r2SCAN+rVV10//rev-vdW-DF2 gives the surface reaction MoF5_ads → MoF4_ads + F_ads on Mo(110) with 10.7 × 10¹⁴ cm⁻² of preadsorbed F (lateral cell area: 1.12 nm²) (remark: the same calculation in rev-vdW-DF2 missed its lab check on clean surfaces' barriers; the layer rearranges into a higher form than its reference, and a lower one may exist; an adsorbed state may be short-lived; it may split as it lands; the layer has a lower arrangement that the search missed) an intrinsic activation energy of the surface step, from the adsorbed reactant of 0.22 eV.

optB88-vdW//rev-vdW-DF2 predicts that the reaction Rh(CH2CHCHCH2)(Cp)* → Rh(Cp)* + CH2CHCHCH2* on Rh(111) precovered with 7.6 CO per nm² (1.57 nm² cell) (remark: the same calculation in rev-vdW-DF2 missed its lab check on clean surfaces' barriers; an adsorbate's ring lies on the surface, and has nearly left its metal; a lower path may have been missed; DFT didn't follow the whole path) has an intrinsic activation energy of the surface step, from the adsorbed reactant of 0.96 eV.

rev-vdW-DF2 gives the reaction Ru(C6H6)(chd)* → Ru(chd)* + C6H6* on Ru(0001) precovered with 7.5 CO per nm² (1.59 nm² cell, chd: 1,3-cyclohexadiene) (remark: this method missed its lab check on clean surfaces' barriers; the path may rise further; only an estimate, as no saddle converged) an intrinsic activation energy of the surface step, from the adsorbed reactant of 0.92 eV.

RPBE//rev-vdW-DF2 gives the reaction HCOOH* → HCO* + OH* on Ir(111) precovered with 1.9 hfac per nm² (1.61 nm² cell, hfac: hexafluoroacetylacetonate) (remark: the reactant is unbound in this method, so this means little) an intrinsic activation energy of the surface step, from the adsorbed reactant of 1.17 eV.